Simulation summary

Formula  Symmetry  Functional  Density of states within about 0.2 eV of the Fermi level [states/eV per atom]
CaAlAs  P3m1  r2SCAN  0.064